With r²SCAN+U, we obtain for InCrTeO6 (P-31c) a net magnetization of 0.00 μB/atom.

Calculations on C12H24Cl2CuMn2N4O8 (P-1, No. 2) with r²SCAN+rVV10 yield a net magnetization of 0.02 μB/atom.